Simulation summary

pristine (101̄0) facet of β-phase Si₃N₄, Al atom (in CH3Al; bonded to C, and to 3 N of the surface) of reacted AlMe3 (split into CH3Al (on N) and 2 × CH3 (on Si)), surface coverage 0.76 nm⁻² by HSE06 ΔSCF on r²SCAN+rVV10 geometries (remark: not checked against measurements; other products may be lower) -> Al 2p3/2 BE shift from Al bound to 3 C in gas-phase TMA 0.27 eV
amorphous In-Zn-O with In:Zn = 1:2, O atom (bonded to 2 In and 2 Zn; 3.48 Å from the defect) at an O vacancy (charge +2; the missing O was bonded to 1 In and 3 Zn; nearest metals Zn at 2.5 Å, In at 2.8 Å, Zn at 2.9 Å, Zn at 3.0 Å and Zn at 3.1 Å) by LAK on r²SCAN geometries (remark: such values missed their lab check; a learned potential made the glass) -> C_Q(¹⁷O) -2.68 MHz
amorphous In-Ga-O with In:Ga = 1:1, O atom (bonded to 1 In and 2 Ga; 2.30 Å from the defect) at an O vacancy holding one H (charge -1; as H on metal; the missing O was bonded to 2 In and 2 Ga; nearest metals Ga at 1.9 Å, In at 2.1 Å, In at 2.2 Å, Ga at 2.3 Å and Ga at 3.6 Å) by DFT (r2SCAN) (remark: not checked against measurements; a learned potential made the glass; metals trap two of the electrons, and in HSE06 such forms are almost never as stable as charge +1; without the cell's charged background, about 0.2 eV higher per unit of positive charge; with the core hole its sign may differ) -> initial-state O 1s core-level binding energy shift relative to the O average in the defect-free film 0.14 eV, initial-state O 1s core-level binding energy shift relative to the same atom in the defect-free structure 0.05 eV
aqueous-phase reaction of H₃PO₄ with Ti(OH)₃(OSiF₃) to form SiF₃(OP(O)(OH)₂) and Ti(OH)₄, pure water as a continuum only, non-dissociated solutes at 1 mol/L by LC-ωPBE-D3(BJ)/SMD//B3LYP-D4 (remark: checked against only a few measurements) -> free energy of reaction ΔG_r (T = 25 °C) 42.3 kJ/mol
m-zirconium oxide, platinum substituting for zirconium, charge -1, spin 1/2, about C1 symmetry, nucleus: O with 1 Pt at 2.15 Å and 3 Zr at 2.16 to 2.39 Å, 2.15 Å from the atom with the most spin by PBEsol on HSE06 geometries (remark: this charge is never the stable one) -> isotropic ¹⁷O hyperfine constant A_iso -9.92 MHz, anisotropic ¹⁷O hyperfine coupling constant b (A∥ = a + 2b) -2.26 MHz, nuclear quadrupole coupling constant of ¹⁷O -4.16 MHz, net spin within the atom's Voronoi cell 0.012 electrons
interstitial C defect in the near-interface region of a SiO₂/4H-SiC(11̄00) stack, 1.1 Å into the amorphous SiO2 from interface 1, bonded to 1 C + 1 O at charge +2, bonded to 1 O at charge -2, Fermi level at the VBM of 4H-SiC, against graphite by hybrid DFT (HSE06) (remark: one site in one model; includes a wider rearrangement of the stack; not checked against measurements) -> defect formation energy in charge state +2 -0.08 eV
Ni2Al3 (P-3m1), Mo migration by the vacancy mechanism, on Al's site, paired with a vacancy of Al by RPBE on r²SCAN geometries (remark: the same calculation in r2SCAN missed its lab check) -> extrinsic diffusion activation energy (fixed vacancy concentration) 0.81 eV
single Si vacancy in the near-interface region of SiO₂ on (111)-oriented Si, Δz = 1.9 Å into Si from interface 1, site with coordination 4 (all Si) by HISS (remark: one site in one model; one charge is only metastable; the same calculation in HSE06 missed its lab check) -> ε(+2/+1) − E_VBM, Si -0.02 eV
hydroxylated hexagonal La2O3(0001), with 10.0 OH per nm², etch step *La + *OH + HCl(g) → *La-Cl + H2O(g) (HCl turning OH into H2O), supercell cross-section 1.20 nm² by r²SCAN+rVV10 (remark: not checked against measurements; the surface has many forms, and lower ones may exist; the surface is metastable, as it has a lower form) -> reaction energy from separated reactants to separated products -1.30 eV, energy of reaction from infinitely separated reactants to surface-bound products prior to desorption -1.68 eV
Co at the Σ7 (321)[-111] symmetric tilt grain boundary in fcc Ir, substituting for Ir, 3.62 solute atoms per nm² by PBEsol + Landauer transport (remark: the same calculation in r2SCAN missed its lab check on pure metals' clean boundaries; what a magnetic solute adds depends strongly on the functional; may not be converged) -> RA_↑ 1.65 fΩ m², spin-resolved specific resistance (spin down) 1.53 fΩ m²
interstitially O-doped (011) twin boundary in MnP-type NiSi, with 1.51 solute atoms per square nanometre by DFT (r2SCAN) -> Bader-analysis charge state of the oxygen solute (negative = electrons gained) -1.77 e, grain boundary expansion relative to the clean boundary, measured along the boundary normal 0.11 Å
zinc(II) selenide, lithium substituting for zinc paired with lithium substituting for zinc, charge 0, atom: Li with 3 Se at 2.43 to 2.45 Å, part of the defect by DFT (r2SCAN) -> ground-state q_Bader(Li) 0.85 e
gaseous CoCp(C2Me2)(CO), name: (2-butyne)(carbonyl)(cyclopentadienyl)cobalt by r²SCAN-D4//ωB97X-D3(BJ) (remark: not checked against measurements) -> anion vertical detachment energy (after anion rearrangement) 1.60 eV
second intermediate in the aqueous cleavage of the Ti-N bond of Ti(OH)3-NHTi(OH)3 (a cluster model of the oxidised surface of a nitride of Ti) by HF2⁻ with NH4⁺, 3 further explicit waters, etchant at 1 mol/L, its parts already together, a path on which the metal first binds the new group; at this point: with the bond whole and a new group other than water on the metal by ωB97M-V/SMD//B3LYP-D4 -> Wiberg index of the scissile Ti–N bond to the leaving group 0.48
intermediate formed when CH₄ oxidatively adds to RuCl₂(CO)₂ in the gas phase to afford RuH(CH₃)Cl₂(CO)₂, singlet state, old and new bonds both present by ωB97X-D3(BJ) -> r_C–H (bond cleaved in the reaction) 1.12 Å, bond order (Mayer) of the C–H bond broken on going from reactants to products 0.85, ruthenium–carbon distance for the bond that the reaction forms 2.59 Å, Ru-C Mayer bond order (bond formed by the reaction) 0.20, ruthenium–hydrogen distance for the bond that the reaction forms 2.05 Å, Ru-H Mayer bond order (bond formed by the reaction) 0.11
otherwise H-terminated Ge(001)-(2×1), reaction SnCl3* + H* → SnCl2* + HCl(g) (elimination from an adsorbed fragment; the group's Cl leaves with the other site's H) at the two atoms of one dimer (Ge-SnCl3 and Ge-H), periodic surface cell, 2.56 nm² by RPBE//r²SCAN+rVV10 (remark: not checked against measurements; no saddle was found; the path's product lies well above the lowest; the surface rearranged as it relaxed) -> energy barrier 1.54 eV